r2SCAN+rVV10 run on Bi2TbCs3Te6 (C2/m) finished: distance to the next valence band = 0.01 eV
r2SCAN+rVV10 run on Re6Cs4S13 (C2/c) finished: distance to the next valence band = 0.07 eV
r2SCAN meta-GGA run on AgRb4Cs3F8 (C2/m) finished: distance to the next valence band = 0.77 eV
r2SCAN+rVV10 run on TaCuBaS4 (P21/m) finished: distance to the next valence band = 0.21 eV
r2SCAN+rVV10 run on C10H7Br2NO3S (P-1) finished: distance to the next valence band = 0.01 eV
r2SCAN+rVV10 run on SnPbAg2Cl6 (R3) finished: distance to the next valence band = 0.00 eV
r2SCAN+rVV10 run on C15H30O4 (P1) finished: distance to the next valence band = 0.33 eV
r2SCAN meta-GGA run on FePTe (P21/c) finished: distance to the next valence band = 0.00 eV
r2SCAN+rVV10 run on AuYBaTe3 (P21/m) finished: distance to the next valence band = 0.28 eV
r2SCAN+rVV10 run on C19H12ClN3O (P-1) finished: distance to the next valence band = 0.02 eV
r2SCAN+rVV10 run on C17H8Fe2O5 (P-1) finished: distance to the next valence band = 0.00 eV
r2SCAN meta-GGA run on BiNb3(PO4)6 (R3) finished: distance to the next valence band = 0.65 eV